Simulation summary

At the HSE06 level, P21/c ZrO₂ co-doped with 3.12% La on the cation sublattice and 1.56% H on the anion sublattice (σ = 0, single SQS configuration, Zr₃₁LaO₆₃H) (remark: not checked against measurements) shows an average ion-clamped dielectric constant ε_∞ of 4.51.
At the PBEsol level, zinc blende AlN with In on 16.7% of the cation sites and Y on 16.7% of the cation sites (stress-free, one quasi-random Al32In8Y8N48 cell) (remark: not checked against measurements) shows a total energy relative to the wurtzite structure of 44.5 meV per formula unit.